Q: What does DFT (r2SCAN) give for ordered Mg₀.₇₅Zn₀.₂₅O (Pm3̄m) (+1.5% [001]/[110] shear strain)?
A: The strain energy is 0.919 meV atom⁻¹ and the shear stress σs is 2.082 GPa.

Q: What does PET-OMAD-S (machine-learned potential) give for ordered InP₀.₆₂₅As₀.₃₇₅ (Pm) (+2.4% strain applied along the [100] axis)?
A: The strain energy is 4.629 meV atom⁻¹ and the uniaxial stress (tension positive) is 2.329 GPa.

Q: What does PET-OMat-S (machine-learned potential) give for PtPd₄ (R3̄m) (-1% strain applied along the [0001] axis)?
A: The strain energy is 0.928 meV atom⁻¹ and the uniaxial stress (tension positive) is -1.899 GPa.

Task: estimate the DFT (PBE) result for TaNb3N4 (Pmm2) (+4.5% biaxial strain in the (001) plane).
Answer: strain energy 89.92 meV atom⁻¹ and average in-plane stress (tensile positive) 27.10 GPa

Task: estimate the DFT (r2SCAN) result for Sr₃HfTiO₇ (I4mm) (ε_biax = -2.4% in the (001) plane).
Answer: strain energy 18.02 meV atom⁻¹ and average in-plane stress (tensile positive) -8.915 GPa

Task: estimate the PET-OMAD-S (machine-learned potential) result for In4NPAs2 (Cm) (+1.6% biaxial strain in the (001) plane).
Answer: strain energy 3.717 meV atom⁻¹ and average in-plane stress (tensile positive) 1.561 GPa

Q: What does SevenNet-l3i5 (machine-learned potential) give for ordered Ta₀.₂₅Nb₀.₇₅O₂ (Cmmm) ((001) in-plane biaxial strain of +2%, no out-of-plane cell relaxation)?
A: The strain energy is 15.55 meV atom⁻¹ and the average in-plane stress (tensile positive) is 9.671 GPa.

Q: What does PET-OMat-S (machine-learned potential) give for BaSrZr2O6 (Amm2) (+3% biaxial strain in the (010) plane)?
A: The strain energy is 21.16 meV atom⁻¹ and the average in-plane stress (tensile positive) is 7.074 GPa.

Q: What does SevenNet-l3i5 (machine-learned potential) give for SrFeCO₂ (P4/mmm) (ε_biax = -1.2% in the (100) plane)?
A: The strain energy is 1.942 meV atom⁻¹ and the average in-plane stress (tensile positive) is -1.938 GPa.

Task: estimate the rigid-ion Morse (force field) result for ordered Zr₀.₂₅Ti₀.₇₅O₂ (P1) (ε_biax = +0.5% in the (001) plane) (remark: doubtful).
Answer: strain energy 0.454 meV atom⁻¹ and average in-plane stress (tensile positive) 1.242 GPa

Task: estimate the rigid-ion Morse (force field) result for Cu2O (Pn-3m) (+1.2% biaxial strain in the (110) plane).
Answer: strain energy 0.856 meV atom⁻¹ and average in-plane stress (tensile positive) 0.910 GPa

Q: What does DFT (PBEsol) give for CaCu5-type LaCo₅ ((112̄0) in-plane biaxial strain of +1.6%, no out-of-plane cell relaxation) (remark: doubtful)?
A: The strain energy is 6.568 meV atom⁻¹.

Q: What does PBE+D3(BJ) give for GaS (R-3m) (-2% uniaxial strain along [1-100])?
A: The strain energy is 2.824 meV atom⁻¹ and the uniaxial stress (tension positive) is -1.957 GPa.

Task: estimate the rigid-ion Morse (force field) result for ZrGe₃O₈ (C222) (ε_biax = -1% in the (100) plane).
Answer: strain energy 2.371 meV atom⁻¹ and average in-plane stress (tensile positive) -3.413 GPa

Task: estimate the DFT (PBE) result for wurtzite AlP (P6₃mc) (+1% strain applied along the [11̄00] axis).
Answer: strain energy 0.806 meV atom⁻¹ and uniaxial stress (tension positive) 1.240 GPa

Task: estimate the PET-OMAD-S (machine-learned potential) result for a two-dimensional (2D) nanosheet of Sn₃Se₅S (in-plane strain: +1%, biaxial).
Answer: strain energy 1.950 meV atom⁻¹ and average in-plane stress (tensile positive) 0.739 N/m

Q: What does MACE-MPA-0+D3(BJ) (machine-learned potential) give for beta-InSe (P6₃/mmc) (ε_biax = +1% in the (0001) plane)?
A: The strain energy is 1.589 meV atom⁻¹ and the average in-plane stress (tensile positive) is 0.818 GPa.

Q: What does PET-OMAD-S (machine-learned potential) give for Li₈GeO₆ (P6₃cm) (+1.5% strain applied along the [11̄00] axis)?
A: The strain energy is 0.783 meV atom⁻¹ and the uniaxial stress (tension positive) is 1.783 GPa.

Q: What does DFT (LDA) give for ZnSnO₃ (C2/m) ([001] axis strained by +3%, remaining dimensions unchanged) (remark: doubtful)?
A: The strain energy is 5.358 meV atom⁻¹.

Task: estimate the DFT (r2SCAN) result for a two-dimensional (2D) nanosheet of TiSn₂S₃Se₃ (uniaxially strained by -0.5% along a shortest lattice vector).
Answer: strain energy 0.222 meV atom⁻¹ and in-plane uniaxial stress (+ tensile, − compressive) -0.306 N/m

Q: What does DFT (PBEsol) give for rhombohedral Ba₂BiSbO₆ (ε_biax = +0.8% in the (101̄0) plane)?
A: The strain energy is -0.135 meV atom⁻¹ and the average in-plane stress (tensile positive) is 0.631 GPa.

Task: estimate the r2SCAN+D3(BJ) result for t-Te (ε_biax = -2.4% in the (0001) plane).
Answer: strain energy 3.781 meV atom⁻¹ and average in-plane stress (tensile positive) -0.731 GPa

Q: What does PET-MAD-S 1.6 (machine-learned potential) give for Pt3PdGe2Si2 (Pm) (-0.75% biaxial strain in the (010) plane)?
A: The strain energy is 0.959 meV atom⁻¹ and the average in-plane stress (tensile positive) is -1.244 GPa.

Task: estimate the DFT (LDA) result for bcc Fe (Im3̄m) (+1.5% strain applied along the [110] axis) (remark: doubtful).
Answer: strain energy 2.003 meV atom⁻¹